Computed values

1. PbCd2SSe2 [P3m1]: r2SCAN-L heat of formation -0.66 eV/atom
2. tetragonal potassium indium bromide K₃InBr₄ [I4/mmm], (001)-plane biaxial strain: +1.2%: DFT (r2SCAN) a 6.688 angstrom, length of lattice vector c 13.20 angstrom, theoretical density 3.103 g cm⁻³, average nearest-neighbor distance ⟨dNN⟩ 3.297 angstrom, minimum distance from In to its nearest neighbors 3.318 angstrom, longest In bond length in the first coordination shell 3.344 angstrom
3. monoclinic lead cadmium tin selenide PbCdSn₂Se₄ [C2/m]: r2SCAN+rVV10 volume per atom 26.4 Å^3/atom
4. ThCr2Si2-type SrCo₂Si₂ [I4/mmm]: HSE12s calculated electronic band gap 0.00 eV
5. tetragonal Mn₃RuSn₈ intermetallic [P422]: MACE-MPA-0 (machine-learned potential) heat of formation -0.07 eV/atom
6. rhombohedral Au₂PdSn intermetallic [R3m]: DFT (LDA) (remark: doubtful: it includes the strain energy of another functional's geometry) heat of formation -0.09 eV/atom
7. trigonal manganese sulfide MnS₂ [P3̄m1]: DFT (LDA) (remark: doubtful) heat of formation -0.62 eV/atom; vs expt.: MnS2 (Pa-3): formation enthalpy -225.71 kJ/mol (298 K)
8. cubic ZrAg₂In intermetallic [F4̄3m]: DFT (r2SCAN) heat of formation -0.10 eV/atom